Computed values

Task: estimate the LAK on r2SCAN geometries result for an O atom (bonded to 2 In and 2 Zn; 3.13 Å from the defect) at an O vacancy holding one H (charge +1; as H on metal; the missing O was bonded to 2 In and 2 Zn; nearest metals Zn at 1.9 Å, In at 2.0 Å, In at 2.4 Å, Zn at 2.5 Å and Zn at 3.8 Å) in amorphous InGaZnO4 (remark: such values missed their lab check; a learned potential made the glass).
Answer: ¹⁷O quadrupole coupling constant (C_Q) -3.15 MHz